First-principles data

[DFT (PBEsol)] Mn transport along the (10-12)/[1-210] symmetric tilt grain boundary in hexagonal close-packed Ru (remark: the same calculation in r2SCAN missed its lab check; may depend on the cell's width): Em^[10-1-1] (Mn interstitial/interstitialcy) = 2.88 eV